DFT results

When a free-standing (0001) film of 8 cation layers cut from layered hexagonal (P63/mmc) GaN (indexed on a 3.3 × 3.3 × 4.7 Å cell, bare) is calculated with r²SCAN+rVV10 (remark: not checked against measurements), the surface stress along the cell's 3.31 Å edge (positive if tensile) is 2.11 N/m, the surface stress perpendicular to the cell's 3.31 Å edge (positive if tensile) is 2.11 N/m and the magnitude of the shear surface stress along the cell's 3.31 Å edge is 0.02 N/m.